r2SCAN+rVV10 run on hydroxylated monoclinic HfO2(001), with 7.6 bridging OH per nm², reaction O-H* + O-InMe2* → (O)2InMe* + CH4 (later ligand exchange; following O-H* + InMe3 → O-InMe2* + CH4; the grafted In is bonded to two O of the surface), 1.06 nm² cell (remark: charges from the smooth valence density) finished: Bader charge on the reacting O atom in the transition state = -1.29 e, Bader charge on the reacting H atom in the transition state = 0.43 e, Bader charge on the reacting In atom in the transition state = 1.59 e, Bader charge on the reacting C atom in the transition state = -0.46 e